Simulation summary

slab of hexagonal wurtzite Al0.67Sc0.33N(0001) in contact on both sides with the Zr-terminated surface of short-circuited ZrB2(0001) electrodes, 8 cation planes thick, ordered alloy with zigzag chains of the rarer cation, AlB2-type ZrB2 strained to fit the film, abrupt single-domain model, planes counted from the interface that the polarization points away from by r2SCAN+rVV10 (remark: not checked against measurements) => out-of-plane polar off-centering of cations relative to anions in cation plane 1 0.67 Å, out-of-plane polar off-centering of cations relative to anions in cation plane 2 0.56 Å, out-of-plane polar off-centering of cations relative to anions in cation plane 3 0.54 Å, out-of-plane polar off-centering of cations relative to anions in cation plane 4 0.55 Å, out-of-plane polar off-centering of cations relative to anions in cation plane 5 0.55 Å, out-of-plane polar off-centering of cations relative to anions in cation plane 6 0.56 Å
Al substituting for Ru at the coincidence interface of RuAl(110) with N-terminated TiN(111), one antisite atom per 1.64 nm², matched at 13:21 surface cells, rotated by 11.3°, TiN strained by 1.7% and -1.2% by DFT (r2SCAN) (remark: this method missed its lab check; an idealized interface, with no sites tried inside the TiN; the host has moments that may be an artifact) => Rice–Wang cohesion change ΔW_sep per antisite atom on the RuAl fracture surface (negative means embrittling, positive means strengthening) 0.25 eV, change in work of separation normalized by interface area, antisite atom on the RuAl fracture surface 0.02 J m-2
gas-phase reaction ZnI2 → ZnI + I by a collision-limit estimate on r2SCAN-D4//PBE0-D3(BJ) (remark: not checked against measurements) => log10 of an upper bound on the high-pressure rate constant in s⁻¹ at 200 °C -16.6, log10 of an upper bound on the high-pressure rate constant in s⁻¹ at 300 °C -10.7, log10 of an upper bound on the high-pressure rate constant in s⁻¹ at 400 °C -6.6
clean TiN(100), reaction HfCl4 → HfCl3* + Cl* at a full inhibitor layer of pyridine (bound by pyridine → C5H4N* + ½ H2; 4.5 per nm²), less one molecule per cell,, surface cell area 1.78 nm², p = 10 Pa by transition-state theory on rev-vdW-DF2//r2SCAN+rVV10 (remark: not checked against measurements; an unconfirmed saddle; other bonds change too; the product can fall back, so it assumes a further step that takes 1 s; with estimated vibrations) => log10(r_net / s⁻¹) per site at 150 °C, competing reactions neglected -7.6, log10(r_net / s⁻¹) per site at 250 °C, competing reactions neglected -8.6, log10(r_net / s⁻¹) per site at 350 °C, competing reactions neglected -9.3